Crystal  Symmetry  Theory  Result
NpHCl6  P-1, #2  r²SCAN+rVV10  electron effective mass at 8° from [1−11] 10 m_0; electron effective mass at 14° from [111] 26 m_0
PtBaSeO6  P312, #149  r2SCAN  electron mass m* in the basal (ab) plane 1.1 m_0; electron effective mass along the c axis 2.3 m_0
CaTiP2O8  P-3m1, #164  r2SCAN  electron mass m* in the basal (ab) plane 0.99 m_0; electron effective mass along the c axis 4.9 m_0
Li2ScAsSe4  P2/m  r2SCAN  electron m* (∥ b) 0.18 m_0; electron effective mass me* at 7° from a 0.41 m_0; effective mass of electrons at an angle of 7° to the normal of the ab plane 0.61 m_0
K2HfTiO5 (potassium hafnium titanium oxide)  Cmc21, #36  r2SCAN  electron m* (∥ b) 6.1 m_0; a-axis electron effective mass 7.6 m_0
SrAs2Se4  P1  r²SCAN+rVV10  electron effective mass me* at 4° from a 0.15 m_0; effective mass of electrons at an angle of 3° to the normal of the ab plane 0.79 m_0; electron effective mass at 16° from the normal to the ac plane 1.1 m_0
Ga10Pb3GeO20  C2/m, #12  r2SCAN  electron effective mass at 6° from [10−1] 0.59 m_0; effective mass of electrons at an angle of 21° to the normal of the ab plane 0.89 m_0; electron m* (∥ b) 1.1 m_0
CrWF6 (chromium tungsten fluoride)  R-3, #148  r²SCAN+U  electron mass m* in the basal (ab) plane 2.6 m_0; electron effective mass along the c axis 2.3 m_0
C5H5BClNO2  P21/c  r²SCAN+rVV10  electron effective mass along the c axis 3.4 m_0; electron m* (∥ b) 3.5 m_0; electron effective mass perpendicular to the bc plane 15 m_0
Sr2Hf3O8  C2/m  r2SCAN  me* (4° from [001]) 0.82 m_0; electron m* (∥ b) 1.3 m_0; electron mass in a direction 4° away from the perpendicular to the b–c plane 2.3 m_0
K2AsH  Cmcm, #63  r²SCAN+rVV10  electron effective mass along the c axis 0.26 m_0; a-axis electron effective mass 0.26 m_0; electron m* (∥ b) 0.46 m_0
C15H12ClNO2  C2  r²SCAN+rVV10  electron m* (∥ b) 1.6 m_0; electron mass in a direction 6° away from the perpendicular to the b–c plane 16 m_0; me* (6° from [001]) 26 m_0
Rb3Y(BO3)2  P-3m1  r2SCAN  electron mass m* in the basal (ab) plane 0.68 m_0; electron effective mass along the c axis 0.42 m_0
Na4Ce3BiS8 (sodium cerium bismuth sulfide)  R-3m, #166  r2SCAN  electron mass m* in the basal (ab) plane 4.4 m_0; electron effective mass along the c axis 26 m_0
Gd4ReBr4 (gadolinium rhenium bromide)  P4/ncc, #130  r²SCAN+rVV10  electron mass m* in the basal (ab) plane 14 m_0; electron effective mass along the c axis 0.59 m_0
Lu2Mo4O15 (lutetium molybdenum oxide)  P21/c, #14  r2SCAN  effective mass of electrons at an angle of 9° to the normal of the ab plane 3.1 m_0; electron m* (∥ b) 4.3 m_0; electron effective mass me* at 9° from a 8.6 m_0
C6H8Cl2N4S2  P21/c, #14  r²SCAN+rVV10  electron m* (∥ b) 1.4 m_0
PrCoC6N6  P63/mmc, #194  r2SCAN  electron mass m* in the basal (ab) plane 1.7 m_0; electron effective mass along the c axis 1.5 m_0
NaCaAlCl6 (sodium calcium aluminum chloride)  P312, #149  r²SCAN+rVV10  electron mass m* in the basal (ab) plane 0.52 m_0; electron effective mass along the c axis 0.51 m_0
AuBiOS  P21, #4  r2SCAN  electron m* (∥ b) 0.35 m_0; a-axis electron effective mass 0.55 m_0; effective mass of electrons along the ab-plane normal 6.5 m_0
Na3HoCl6 (sodium holmium chloride)  P21/c, #14  r²SCAN+rVV10  electron effective mass at 17° from [10−1] 4.2 m_0; electron effective mass at 19° from [101] 8.4 m_0; electron m* (∥ b) 11 m_0
perovskite TiGdO3  -  r²SCAN+U  electron effective mass along the c axis 2.8 m_0; a-axis electron effective mass 3.0 m_0; electron m* (∥ b) 3.7 m_0
K2BaThO4  P2/m  r2SCAN  electron mass in a direction 3° away from the perpendicular to the b–c plane 0.54 m_0; electron m* (∥ b) 0.63 m_0; me* (3° from [001]) 0.64 m_0
HgGeF6  R-3  r2SCAN  electron mass m* in the basal (ab) plane 0.60 m_0; electron effective mass along the c axis 0.54 m_0
C16H12N8PdPtS4  C2/m, #12  r²SCAN+rVV10  electron effective mass along the c axis 3.5 m_0; electron m* (∥ b) 13 m_0; electron effective mass perpendicular to the bc plane 38 m_0
C6H6N4O4  Cc  r²SCAN+rVV10  electron m* (∥ b) 2.3 m_0; effective mass of electrons at an angle of 15° to the normal of the ab plane 5.8 m_0; electron effective mass me* at 15° from a 7.5 m_0
LaTlSeS  R3m, #160  r²SCAN+rVV10  electron mass m* in the basal (ab) plane 1.5 m_0; electron effective mass along the c axis 1.8 m_0
CuLuB5O10  Ibam, #72  r2SCAN  electron m* (∥ b) 25 m_0; electron effective mass along the c axis 36 m_0
CdMn2TiO6 (cadmium manganese titanium oxide)  R3, #146  r²SCAN+U  electron mass m* in the basal (ab) plane 3.8 m_0; electron effective mass along the c axis 2.7 m_0
K4RhO4 (potassium rhodium oxide)  C2/m, #12  r2SCAN  effective mass of electrons at an angle of 5° to the normal of the ab plane 5.5 m_0; electron effective mass me* at 5° from a 29 m_0; electron m* (∥ b) 50 m_0
Rb2Mg3Br8 (rubidium magnesium bromide)  C2/m, #12  r²SCAN+rVV10  me* (4° from [001]) 0.39 m_0; electron effective mass perpendicular to that direction 0.36 m_0
MnSe (manganese selenide)  Amm2, #38  r2SCAN  a-axis electron effective mass 0.57 m_0; electron m* (∥ b) 1.2 m_0; electron effective mass along the c axis 1.3 m_0